DFT results

1. 2H-S<sub>2</sub>W, S-site C (C<sub>S</sub>), 2H phase, experimental lattice constants, charge state 0, C_3v symmetry: RPBE mean distance from C to 3 W neighbours (for the defect's C) 2.029 Å